r2SCAN+rVV10 predicts that atomic Cl adsorbed on α-cristobalite SiO2(101) with 4.9 Si-CH3 per nm² (coverage of 0.61 nm⁻²) (remark: not checked against measurements; at best metastable, as a reacted form is lower in r2SCAN+rVV10) has an energy of adsorption, negative when adsorption is favorable of -0.33 eV and an E_ads (vs. ½ Cl2) of 0.98 eV.